DFT results

With DFT (r2SCAN), we obtain for B in place of Ge in the film of an a-Ti0.50(Si,Ge)0.50-on-Si0.5Ge0.5 contact (site 5 of wide sample 9, coordination 2 Ti + 2 Ge + 2 Si) an extra volume due to the impurity atom of -11.9 Å^3, a post-dopant-removal residual energy of 0.0012 eV and an absolute residual ΔV after dopant removal of 0.022 Å^3.